LDA gives CaNO₂Ta in Pmc2₁ (remark: doubtful: it includes the strain energy of another functional's geometry) an enthalpy of formation of -2.8 eV atom⁻¹.
PBEsol gives B₃GaIn₄Sb₈ in P3m1 an enthalpy of formation of 0.3 eV atom⁻¹.
mBEEF gives a sheet of S₃Se₃TaW₂ in Cm (1L) (remark: doubtful: it includes the strain energy of another functional's geometry) an enthalpy of formation of -0.7 eV atom⁻¹.
GFN1-xTB (tight binding) predicts that ordered Sn₀.₁₂₅Ge₀.₂₅Si₀.₆₂₅ in P4̄2m has a compression modulus of 79 GPa.